First-principles data

| crystal | system | theory | remark | net unpaired spin inside the atomic Voronoi polyhedron [electrons] |
|---|---|---|---|---|
| diamond cubic silicon | substitutional Au atom adjacent to an interstitial H atom, charge 0, spin 1, about Cs symmetry, nucleus: Si with 3 Si at 2.33 to 2.35 Å and 1 Au at 2.36 Å, 2.36 Å from the atom with the most spin | r2SCAN on HSE06 geometries | the ground state is unsure | 0.106 |